Calculated properties

BaZrP$_2$ [#166], (11$\bar{2}$0) facet, thickness t = 3.9 Å by r²SCAN → calculated energy band gap 1.30 eV
Nb3W [R-3m], (0001) surface, 5.6 Å film by SCAN+rVV10 → calculated energy band gap 0.00 eV